Calculated properties

Compound & System & Method & Remark & Result \\
\hline
thermal atomic layer deposition of NiSi on the Ni/Si-terminated NiSi(111) surface using sequential bis(ethylcyclopentadienyl)nickel, SiH₄ and H₂ pulses & doses: 10 Pa for 2 s then 100 Pa for 10 s then 100 Pa for 10 s, with 5 s purges & a mean-field microkinetic model on r2SCAN+rVV10//rev-vdW-DF2 (worse than guessing on published processes) & this model missed its lab check; growth from the precursor alone may be false; the model has no sink for the precursor's carbon, so any that stays limits growth; self-limited growth, off the film's composition, with solid SiC favoured; not yet steady & net Ni growth per cycle (300 °C) 0.55 atoms/nm²; net Si growth per cycle (300 °C) 1.1 atoms/nm² \\
thermal ALD of Ni on Ni(111) from Ni(iPr-dad)2, then CH3OH & doses: 10 Pa for 2 s then 100 Pa for 10 s, with 5 s purges, iPr-dad: 1,4-diisopropyl-1,4-diazabutadiene & a mean-field microkinetic model on optB88-vdW//rev-vdW-DF2 (worse than guessing on published processes) & this model missed its lab check; the model has no sink for the precursor's carbon, so any that stays limits growth; no growth of Ni, with solid C favoured; that may be false, as this functional puts deposition too far uphill & net Ni growth per cycle (100 °C) 0.00 atoms/nm²; net Ni growth per cycle (200 °C) 0.00 atoms/nm²; net Ni growth per cycle (300 °C) 0.00 atoms/nm²; net Ni growth per cycle (400 °C) 0.00 atoms/nm² \\